{"formula": "single Ti adatom at a triangular-microfacet step edge (B step) on the (111) face of Ag", "xc": "RPBE", "remark": "the same calculation in r2SCAN+rVV10 missed its lab check on metal adatoms; the adatom is metastable, as it's lower once it enters or rearranges the surface", "adsorption energy at the step's foot, from the free atom (negative if bound) [eV]": -2.961}
{"formula": "a single Sb adatom at a B step (with a triangular microfacet) of Pt(111)", "xc": "PBEsol", "remark": "not checked against measurements", "adsorption energy at the step's foot, from the free atom (negative if bound) [eV]": -5.631}
{"formula": "single Hf adatom at a triangular-microfacet step edge (B step) on the (0001) face of Ti", "xc": "RPBE", "remark": "the same calculation in r2SCAN+rVV10 missed its lab check on metal adatoms; the adatom is metastable, as it's lower once it enters or rearranges the surface", "adsorption energy at the step's foot, from the free atom (negative if bound) [eV]": -5.627}
{"formula": "single Co adatom at a triangular-microfacet step edge (B step) on the (0001) face of Zn", "xc": "RPBE", "remark": "the same calculation in r2SCAN+rVV10 missed its lab check on metal adatoms; the adatom is metastable, as it's lower once it enters or rearranges the surface", "adsorption energy at the step's foot, from the free atom (negative if bound) [eV]": -2.921}
{"formula": "a single Cr adatom at a close-packed step of Cu(100)", "xc": "RPBE", "remark": "the same calculation in r2SCAN+rVV10 missed its lab check on metal adatoms", "adsorption energy at the step's foot, from the free atom (negative if bound) [eV]": -2.407}
{"formula": "Mg adatom at a close-packed Au(100) step", "xc": "PBEsol", "remark": "the same calculation in r2SCAN+rVV10 missed its lab check on metal adatoms", "adsorption energy at the step's foot, from the free atom (negative if bound) [eV]": -3.034}
{"formula": "single Al adatom at a B-type step on Al(111) with 50% Ta in the edge row, at every other site", "xc": "r2SCAN+rVV10", "remark": "this method missed its lab check on metal adatoms; the added element's arrangement is assumed", "adsorption energy at the step's foot, from the free atom (negative if bound) [eV]": -3.947}
{"formula": "single Mg adatom at a type-A step edge (square microfacet) of Rh(111)", "xc": "RPBE", "remark": "the same calculation in r2SCAN+rVV10 missed its lab check on metal adatoms", "adsorption energy at the step's foot, from the free atom (negative if bound) [eV]": -2.881}